DD-PBE0 on HSE06 geometries predicts that La_Hf-V_O in orthorhombic hafnium oxide (Pca21) (charge 0, spin 1/2, on the O site with 3 Hf at a mean 2.10 Å, about C1 symmetry, nucleus: O with 4 Hf at 2.04 to 2.25 Å, 5.47 Å from the atom with the most spin) (remark: the electron may be partly the host's own) has an isotropic part of the ¹⁷O hyperfine tensor of -8.61 MHz, an electron–nuclear dipolar coupling constant T for ¹⁷O (A∥ = A_iso + 2T) of -1.49 MHz, a ¹⁷O nuclear quadrupole coupling e²Qq/h of -1.05 MHz and a site spin magnetisation (Voronoi-cell integration) of 0.009 electrons.
PBEsol on HSE06 geometries gives Cl_O-Zr_Al in corundum (alumina) (charge +1, spin 1/2, about C1 symmetry, nucleus: O with 3 Al at 1.85 to 2.04 Å and 1 Zr at 2.20 Å, 2.2 Å from the atom with the most spin) an isotropic part of the ¹⁷O hyperfine tensor of -2.42 MHz, an electron–nuclear dipolar coupling constant T for ¹⁷O (A∥ = A_iso + 2T) of -3.38 MHz, a ¹⁷O nuclear quadrupole coupling e²Qq/h of 2.18 MHz and a site spin magnetisation (Voronoi-cell integration) of 0.039 electrons.